Cu at the (21-31) twin boundary in hcp Ru, 1.07 solute atoms per nm²; RPBE (remark: the same calculation in r2SCAN missed its lab check); strongest-binding-site segregation energy, relative to the most stable site in bulk Ru (negative if bound) -0.64 eV